{"compound": "SiGe (F-43m) with Cd on 6.25% of the Ge sites (1.5×10²¹ cm⁻³)", "system": "ordered alloy, periodic array of neutral dopants, at the undoped r2SCAN lattice, no spin-orbit coupling", "method": "r2SCAN", "remark": "not checked against measurements", "energy shift upon doping of the lowest component of the split valence band maximum [eV]": -0.756, "lowest-sublevel spectral weight of the split valence band edge Ev [%]": 23, "Ev(doped) − Ev(undoped) for the second-lowest sublevel of the split edge [eV]": 0.503, "spectral weight carried by the second-lowest component of the split valence band maximum [%]": 73}
{"compound": "cubic SrTiO3 (Pm-3m) with Cl/(Cl+O) = 4.17% (2.1×10²¹ cm⁻³)", "system": "periodic dopants in the neutral charge state, lattice vectors of the r2SCAN-relaxed undoped host, spin-orbit effects omitted", "method": "LAK on r2SCAN geometries", "remark": "not checked against measurements; forms that distort the whole host were lower", "energy shift upon doping of the lowest component of the split valence band maximum [eV]": -0.098, "lowest-sublevel spectral weight of the split valence band edge Ev [%]": 56, "Ev(doped) − Ev(undoped) for the second-lowest sublevel of the split edge [eV]": 0.008, "spectral weight carried by the second-lowest component of the split valence band maximum [%]": 33}
{"compound": "Mo-site-doped 2H-MoSe2 (P63/mmc) with an atomic ratio Ru/(Mo + Ru) of 4.17% (6.7×10²⁰ cm⁻³)", "system": "bulk, neutral dopants in a periodic supercell, pristine r2SCAN+rVV10 lattice constants, C2v site symmetry, SOC neglected", "method": "LAK on r2SCAN+rVV10 geometries", "remark": "not checked against measurements; another form is close in energy, and other methods may prefer it", "energy shift upon doping of the lowest component of the split valence band maximum [eV]": -0.084, "lowest-sublevel spectral weight of the split valence band edge Ev [%]": 84, "Ev(doped) − Ev(undoped) for the second-lowest sublevel of the split edge [eV]": 0.240, "spectral weight carried by the second-lowest component of the split valence band maximum [%]": 12}
{"compound": "hexagonal SiC (4H, P6₃mc) with 1.3×10²¹ Tl atoms/cm³ occupying 2.78% of the Si positions", "system": "ordered neutral h-site dopants, 4 C neighbors, undoped-host lattice (r2SCAN), site sym. 3m, w/o SOC", "method": "TASK on r2SCAN geometries", "remark": "not checked against measurements; another form is close in energy, and other methods may prefer it; its carriers are neither clearly free nor bound; the valence band edge is ill-defined", "doping-induced valence-band-edge shift ΔEv for the lowest split component (majority spin) [eV]": -0.270, "spectral weight (SW) of the lowest-energy majority-spin level arising from VBM splitting [%]": 45, "shift due to doping of the second-lowest majority-spin level arising from the splitting of the valence band maximum (VBM) [eV]": 0.238, "spectral weight of the second-lowest majority-spin level derived from the valence-band edge [%]": 50}
{"compound": "c-Ge (Fd-3m) containing 1.4×10²¹ Zn atoms per cm³ on lattice sites (3.12 at.%)", "system": "neutral dopants arranged periodically, fixed undoped r2SCAN cell, without spin-orbit interaction, Ec evaluated at L", "method": "HSE06 on r2SCAN geometries", "remark": "not checked against measurements", "energy shift upon doping of the lowest component of the split valence band maximum [eV]": -0.992, "lowest-sublevel spectral weight of the split valence band edge Ev [%]": 9, "Ev(doped) − Ev(undoped) for the second-lowest sublevel of the split edge [eV]": 0.355, "spectral weight carried by the second-lowest component of the split valence band maximum [%]": 89}
{"compound": "GaN (P63mc) at a doping level of 2.7×10²¹ cm⁻³ (6.25% substitution of N by Bi)", "system": "periodic dopants in the neutral charge state, lattice vectors of the r2SCAN-relaxed undoped host, spin-orbit effects omitted", "method": "HSE06 on r2SCAN geometries", "remark": "not checked against measurements", "energy shift upon doping of the lowest component of the split valence band maximum [eV]": -0.736, "lowest-sublevel spectral weight of the split valence band edge Ev [%]": 9, "Ev(doped) − Ev(undoped) for the second-lowest sublevel of the split edge [eV]": -0.212, "spectral weight carried by the second-lowest component of the split valence band maximum [%]": 64, "doping shift of the third-lowest level of the split valence-band edge [eV]": 2.730, "spectral weight of the third-lowest VBM-derived level [%]": 15}
{"compound": "bulk InP (F-43m) in which 3.12% of the indium sites are occupied by manganese (impurity density 6.1×10²⁰ cm⁻³)", "system": "neutral dopants repeated periodically, r2SCAN-rVV10 lattice constants of the undoped host, site symmetry -43m, SOC neglected", "method": "r2SCAN", "remark": "not checked against measurements", "doping-induced valence-band-edge shift ΔEv for the lowest split component (majority spin) [eV]": -0.453, "spectral weight (SW) of the lowest-energy majority-spin level arising from VBM splitting [%]": 18, "shift due to doping of the second-lowest majority-spin level arising from the splitting of the valence band maximum (VBM) [eV]": 0.231, "spectral weight of the second-lowest majority-spin level derived from the valence-band edge [%]": 81}
{"compound": "ZnO (P63mc) with Pb on 6.25% of the Zn sites (2.6×10²¹ cm⁻³)", "system": "periodic array of neutral dopants, at the undoped r2SCAN lattice, no spin-orbit coupling", "method": "r2SCAN", "remark": "not checked against measurements", "energy shift upon doping of the lowest component of the split valence band maximum [eV]": -0.501, "lowest-sublevel spectral weight of the split valence band edge Ev [%]": 8, "Ev(doped) − Ev(undoped) for the second-lowest sublevel of the split edge [eV]": 0.069, "spectral weight carried by the second-lowest component of the split valence band maximum [%]": 77}